Q: What does r²SCAN+rVV10 give for Y6Zr3N8F2 (R-3m)?
A: The ρ_calc is 6.13 g/cm^3, the energy relative to competing phases is 39 meV per atom, the E_coh is 6.76 eV per atom and the density of states at the Fermi level is 0.21 per eV per atom.

Task: estimate the DFT (r2SCAN) result for Sc4Ta2C5 (P2/m).
Answer: ρ_calc 6.94 g/cm^3, energy relative to competing phases 33 meV per atom, E_coh 7.13 eV per atom and density of states at the Fermi level 0.27 per eV per atom

Q: What does r²SCAN+rVV10 give for As3Sc4Te (Pm-3m, cubic)?
A: The ρ_calc is 5.14 g/cm^3, the energy relative to competing phases is 89 meV per atom, the E_coh is 5.07 eV per atom and the density of states at the Fermi level is 0.24 per eV per atom.

Q: What does hybrid DFT (HSE06) give for AsPd2Pt (I-4, tetragonal)?
A: The ρ_calc is 13.12 g/cm^3 and the energy relative to competing phases is 21 meV per atom.